DFT results

HSE06 on r2SCAN+rVV10 geometries gives Be and Sn co-doped wurtzite GaN (4.17% and 4.17% of cation sites, respectively) (stress-free, single Ga₄₄Be₂Sn₂N₄₈ special quasirandom structure, lowest-barrier path found without constraints for polarization reversal in 48 formula units) (remark: not checked against measurements) an energy barrier for polarization reversal of 106.3 meV per formula unit.
ωB97M-V//ωB97X-D3(BJ) predicts that the gas-phase dissociation VPhCl3⁻ → VPhCl2⁻ + Cl (remark: not checked against measurements; far from the other functionals) has a dissociation energy D_0 of 4.31 eV.
DFT (r2SCAN) predicts that the P-4m2 phase of InAlP₂ in which carbon substitutes for 12.5% of the indium atoms (1.4×10²¹ dopants per cm³) (ordered alloy, periodic neutral dopants, undoped r2SCAN lattice, site symmetry m, no SOC) (remark: not checked against measurements; another form is close in energy, and other methods may prefer it; one dopant per cell can't show mixed charge states) has a number of mobile carriers per dopant in the bands of the host of 0.00.
hybrid DFT (HSE06) predicts that a Ge atom (bonded to 2 Ge at 2.46 Å and 1 Si at 2.46 Å; 2.0 Å from the defect's centre; 6.5 Å into the Si0.5Ge0.5 from the interface) at a Ge vacancy (charge -1; spin moment 1 μB; 7.8 Å into the Si0.5Ge0.5 from the interface) in a stack of coherently strained Si₀.₅Ge₀.₅ on (001) silicon (remark: one small model of the interface) has a q_IAO(Ge) in the ground state of -0.14 e.
DFT (r2SCAN) predicts that diplatinum silicide (I4/mmm) (under [001] uniaxial tensile stress) (remark: past the first instability in r2SCAN) has a [100] lateral strain at a longitudinal tensile strain of 32.5% of -6.0 %, a [100] lateral strain at a longitudinal tensile strain of 35% of -6.3 %, a [100] lateral strain at a longitudinal tensile strain of 37.5% of -6.6 %, a [100] lateral strain at a longitudinal tensile strain of 40% of -6.8 %, a [100] lateral strain at a longitudinal tensile strain of 42.5% of -7.0 % and a [100] lateral strain at a longitudinal tensile strain of 45% of -7.2 %.
LAK on r2SCAN geometries gives Zn₂SnO₄ (P₄₁₂₂), with 3.12% of O replaced by H (1.5 × 10^21 cm^-3) (neutral dopants in a periodic cell, adjacent to 3 Zn and 1 Sn, pure-host r2SCAN lattice, point group 1 at the site, spin-orbit coupling excluded) (remark: not checked against measurements) a shift of the valence band maximum on doping, referenced to the host atomic cores of -0.040 eV, a spectral weight retained by the valence band edge of 89 %, a H contribution to the valence band maximum of 0.0 %, a dopant-induced CB edge shift (host-core reference) of 0.231 eV, a Bloch spectral weight of the CB edge of 93 % and a projection of the CBM state onto H of 2.7 %.
PBEsol ΔSCF on r2SCAN+rVV10 geometries gives a surface Mg atom (bonded to 5 O, and to O of the adsorbate; 0.1 Å above the adsorbate-free surface's top heavy atom; one of 2 alike) beside reacted hexafluoroacetylacetone (enol) (split into C5HF6O2 (on Mg) and H (on O)) on bare MgO(100) (coverage 0.71 per nm²) (remark: its lab check passed, but had no case like this; other products may be lower) a Mg 2p3/2 BE shift from the substrate signal of 0.86 eV.
r2SCAN+rVV10 gives NbCl₅ adsorbed on TiN(111) with a full monolayer of NH at the next N lattice sites (molecular adsorption, coverage 1.08 nm⁻²) (remark: not checked against measurements; an idealized termination) an adsorption energy (negative if bound) of -1.73 eV.
rev-vdW-DF2 with HSE06 band edges gives an oxygen interstitial (Oᵢ) in galena (lead sulphide) (using elemental reference phases for the atomic chemical potentials) (remark: a lower state may be missing; not checked against measurements) an energy of defect formation with the Fermi level at the gap centre of -0.78 eV and a lowest-formation-energy charge state at midgap of -2 e.
r2SCAN+rVV10 gives the etch step (*Si)2SiBr2 + HBr(g) → (*Si)SiBr3 + *SiH (HBr breaking the Si-Si back bond; once the site has reacted with 1 HBr) on Si(111), with one H on each top Si atom (1.15 nm² cell) (remark: not checked against measurements) an adsorption energy of the pre-reaction complex (negative if exothermic) of -0.23 eV and a reaction energy at the most favourable site found (product relative to separated reactants) of -0.39 eV.
rev-vdW-DF2//r2SCAN+rVV10 gives the reaction O-H* + InCp → O-In* + CpH (first ligand exchange) on OH-functionalized amorphous InGaZnO₄ (6.9 groups/nm²) (simulation cell of area 1.16 nm²) (remark: not checked against measurements; a ligand has slipped in that state; one patch of a glass that a learned potential made) an energy of adsorption of the unreacted species (exothermic taken as negative) of -0.78 eV.
r2SCAN+rVV10 gives the band of the umbrella of CH3 bonded to Al (the higher in wavenumber of 2 such; 4 modes per cell) at the reacting site after the step O-SiMe3* + Al2Me6 → O-Al2Me5* + SiMe4 (earlier: SiMe3(NMe2) binds at O-H and loses NMe2 as HNMe2) on hydroxylated α-Al₂O₃(0001) surface with 15.3 bridging OH groups per nm² (simulation cell of 1.4 nm²) (remark: such values missed their lab check in r2SCAN+rVV10; the product may have lower forms) an intensity-weighted centroid of the harmonic frequencies of 1204 1/cm and a harmonic frequency with H replaced by D of 943 1/cm.
rev-vdW-DF2//r2SCAN+rVV10 gives CF/m-HfO₂(1̄11) (clean surface) (molecular adsorption, coverage 0.76 nm⁻²) (remark: not checked against measurements; at best metastable, as a reacted form is lower in r2SCAN+rVV10; a bond of the surface opens) an adsorption energy (negative if bound) of -2.48 eV.
PBE0-D3(BJ)/SMD//B3LYP-D4 predicts that W–O bond cleavage in WO₂(OH)-OWO₂OH (a cluster model of WO₃) by H₃PO₄ in aqueous solution (extra explicit waters: 4, etchant: 1 M, path: new group binds to the metal first) (remark: this method missed its lab check; includes the metal's uptake of water; the metal may hold too few waters; forms with a further bridge, which can be much lower, were left out) has a G_rel of the 4th TS (W–O bond-breaking step, 25 °C, separated reactants as reference) of 4.4 kJ/mol and a free energy of the product complex with respect to the isolated reactants at 25 °C of -16.7 kJ/mol.
HSE06 on r2SCAN geometries gives an O atom (bonded to 1 In, 1 Ga and 2 Zn; 3.33 Å from the defect) at an O vacancy (charge 0; the missing O was bonded to 1 Ga and 3 Zn; nearest metals Ga at 1.4 Å, Zn at 1.7 Å, Zn at 1.8 Å, Zn at 2.5 Å and Zn at 3.5 Å) in In-Ga-Zn oxide (amorphous, 1:3:6 metal atomic ratio) (remark: such values missed their lab check; a learned potential made the glass) an oxygen-17 quadrupolar coupling C_Q of -2.73 MHz.
HISS predicts that the hydrogen–oxygen-vacancy complex in the vicinity of the Ge(001)–GeO₂ interface (depth in a-GeO₂ = 0.4 Å, relative to interface 1) (remark: one site in one model; a metastable level in HSE06; the passivant doesn't stay bonded at the defect; the same calculation in HSE06 missed its lab check) has a thermodynamic transition level ε(+1/0) relative to the Ge valence band maximum of 0.89 eV and a thermodynamic transition level ε(0/-1) relative to the Ge valence band maximum of 0.37 eV.
PBE0-D3(BJ)//ωB97X-D3(BJ) (ωB97X-V for some structures) predicts that an intermediate of the gas-phase reaction Mo(N(CH3)2)4 + cyclo[OSiH2OSiH2] → Mo(OSiH2OSiH2N(CH3)2)(N(CH3)2)3 (singlet, with both the old and the new bonds; second reactant: a molecular model of a siloxane ring of two Si; surface modeled: silica) (remark: not checked against measurements) has an enthalpy relative to the separated reactants at 298 K of -77.2 kJ/mol.
HSE06 on r2SCAN geometries predicts that InSb (F-43m) with Ca on 3.12% of the In sites (4.5×10²⁰ cm⁻³) (periodic array of neutral dopants, at the undoped r2SCAN+rVV10 lattice, no spin-orbit coupling) (remark: this method missed its lab check) has a calculated doped-minus-undoped band gap difference using the host-like band edges of 0.070 eV.
hybrid DFT (HSE06) gives Sc on Si's site in Si2N2O (Cmc21) (charge 0, spin 1/2, about C1 symmetry, nucleus: N with 2 Si at 1.75 Å and 1 Sc at 2.19 Å, with the most spin) a ¹⁴N A-tensor eigenvalue of smallest magnitude of -13.0 MHz, a nitrogen-14 hyperfine interaction tensor eigenvalue with the middle absolute value of -13.4 MHz, a largest-magnitude principal value of the ¹⁴N hyperfine tensor of 99.3 MHz and a core polarisation term of the ¹⁴N isotropic HFCC of -37.1 MHz.
HISS + one-dimensional multiphonon theory with HSE06 coupling gives a substitutional magnesium impurity at the silicon site paired with a substitutional magnesium impurity at the silicon site (Mg(Si)–Mg(Si)) in 4H-silicon carbide (P6₃mc) (h and k Si sites, moment 2 μB for q = 0 and 3 μB for q = -1, metastable structure for q = -1) (remark: the spin is unsure; may be a broken-symmetry spin state; from an extrapolated curve; near or past the s-wave limit, so it only shows fast capture; depends on where the coupling is taken; such values missed their lab check badly, and real capture can be far faster) a hole-capture cross section of the -1 charge state at 300 K, direct multiphonon process of 1.5e-14 cm².
LC-ωPBE-D3(BJ)/SMD//B3LYP-D4 predicts that Si-H scission by H2O (aq., SiH(GeH₃)(OH)-H cluster for SiGe) (associative pathway in pure water, 3 extra explicit H2O) (remark: this method missed its lab check) has a ΔG‡ at 25 °C (maximum rise in G from the reactants or any prior minimum) of 109.2 kJ/mol and a log10 of the Eyring rate constant per bond (s⁻¹) in pure water at 25 °C of -6.3.
DFT (r2SCAN) gives a Zn atom (bonded to 4 O; 3.05 Å from the defect) at interstitial H (charge +1; as a hydroxyl; nearest metals Ga at 2.4 Å, Zn at 2.6 Å, Ga at 2.6 Å, Zn at 3.1 Å and Ga at 3.1 Å) in Ga-Zn-O in the amorphous phase (Ga:Zn at. ratio 5:1) (remark: not checked against measurements; a learned potential made the glass; includes a lasting rearrangement of the glass; without the cell's charged background, about 0.2 eV higher per unit of positive charge; with the core hole its sign may differ) an initial-state ΔBE(Zn 1s) vs. the Zn mean in the defect-free film of 0.04 eV and an initial-state contribution to the Zn 1s binding energy shift, referenced to the same atom with no defect present of 0.14 eV.
hybrid DFT (HSE06) gives a substitutional chlorine impurity at the arsenic site (Cl(As)) in luzonite Ga₀.₇₅Al₀.₂₅As (chemically ordered alloy, elemental reservoirs (Δμi = 0 for all species)) (remark: not checked against measurements) an energy of defect formation with the Fermi level at the gap centre of 0.93 eV, a lowest-formation-energy charge state at midgap of 2 e, a formation energy at the VBM for charge state +2 of -0.74 eV and a formation energy at the VBM for charge state 0 of 1.62 eV.
DFT (r2SCAN) gives an In atom (with a share of the trapped electrons; neighbours O at 2.17, 2.28, 2.36, 2.36 and 2.37 Å; nearest metal In at 2.85 Å; 2.47 Å from the defect) at interstitial H (charge -1; as a hydroxyl; nearest metals Zn at 2.3 Å, In at 2.5 Å, Zn at 2.5 Å, In at 2.7 Å and In at 3.0 Å) in amorphous In-Ga-Zn oxide (In:Ga:Zn = 3:1:1) (remark: not checked against measurements; a learned potential made the glass; metals trap two of the electrons, and in HSE06 such forms are almost never as stable as charge +1; without the cell's charged background, about 0.2 eV higher per unit of positive charge; with the core hole its sign may differ) an initial-state ΔBE(In 1s) vs. the In mean in the defect-free film of 0.58 eV and an initial-state contribution to the In 1s binding energy shift, referenced to the same atom with no defect present of 0.18 eV.
r2SCAN+rVV10 gives a free-standing ZrO₂ slab (parent phase: non-polar orthorhombic Pbcn, orientation: (011), cation layers: 7) (pristine surface, indexed using lattice parameters 5.0, 5.6 and 5.2 Å) (remark: the same calculation in HSE06 missed its lab check; the Pbcn crystal isn't quite a minimum; it may have no barrier to the lower form; only metastable; the k-mesh can miss a band edge) an ionization energy (IE) from the bulk VBM to the mean vacuum level of the two faces of 6.45 eV.
optB88-vdW//rev-vdW-DF2 predicts that Mo–ligand bond scission in Mo(CH₃C(O)CHC(CH₂)O)(acac)* yielding Mo(acac)* + CH₃C(O)CHC(CH₂)O* on Mo(111) (acac: acetylacetonate) (remark: the same calculation in rev-vdW-DF2 missed its lab check; close to its periodic image, so may depend on the cell's size; the barrier may be far too high, as the path may not begin at the reactant's lowest pose) has an activation energy from the adsorbed reactant of 0.58 eV.
PBEsol on HSE06 geometries predicts that a substitutional scandium impurity at the tin site (Sc(Sn)) in cassiterite (stannic oxide) (charge 0, spin 1/2, about Cs symmetry, nucleus: Sn with 6 O at 2.01 to 2.18 Å, 2.18 Å from the atom with the most spin) has a local spin population from Voronoi analysis of -0.005 electrons.
r2SCAN+rVV10 predicts that a Cl atom (in Cl3Ta; bonded to Ta; accepting an H bond from N; Cl-Ta 2.39 Å; one of 2 alike) of the adsorbed product of the step N-TaCl4* + H → N-TaCl3* + HCl (earlier: TaCl5 binds at N-H and loses Cl as HCl) on θ-TaN(0001), with a full layer of NH in the places of the next N (adsorbed at an areal density of 1.12/nm²) (remark: an idealized termination; the program warned about the relaxation's electronic state; the product may have lower forms) has an accepted H-bond length (H···acceptor, N donor) of 2.23 Å and a height relative to the topmost heavy atom of the surface before adsorption of 2.8 Å.
DFT (r2SCAN) gives an additional Cl atom in a-Ti₄₂Si₈N₅₀ (averaged over cells, 50% occupancy of the most stable site in equilibrium with ideal Cl₂ gas) (remark: not checked against measurements; a most stable site has a host atom moved to another place, and a lower one may have been missed; the glass itself settled at a site, which makes this unsure; a site's energy may be too low, if the glass itself settled; a learned potential made the glass) a common logarithm of the gas pressure p (bar) at 25 °C of -59.1, a common logarithm of the gas pressure p (bar) at 100 °C of -45.4 and a common logarithm of the gas pressure p (bar) at 400 °C of -21.2.
optB88-vdW//rev-vdW-DF2 gives the surface reaction C₂H₂* → CHC* + H* over ZrSi₂(021), Si-terminated, axes c < a < b (remark: the same calculation in rev-vdW-DF2 missed its lab check) an activation energy from the adsorbed reactant of 0.92 eV and an Ea,app (from the gas-phase reactant) of -1.54 eV.
r2SCAN on HSE06 geometries gives a substitutional hafnium impurity at the lanthanum site paired with a substitutional zirconium impurity at the lanthanum site (Hf(La)–Zr(La)) in hexagonal lanthanum(III) oxide (P3̄m1) (charge +1, spin 1/2, about Cs symmetry, nucleus: La with 7 O at 2.39 to 2.83 Å, 5.09 Å from the atom with the most spin) (remark: this charge is never the stable one; the isotropic part lacks core polarization) an isotropic hyperfine constant a_iso of ¹³⁹La of -11.1 MHz and an anisotropic HF constant b of ¹³⁹La (defined by A∥ = a + 2b) of 2.49 MHz.
DFT-PBEsol predicts that interstitial C in TiSi2 (Cmcm) (remark: not checked against measurements) has a ΔEf relative to the most stable C site (Si-rich limit set by E_f = 0 for a native defect) of 0.54 eV.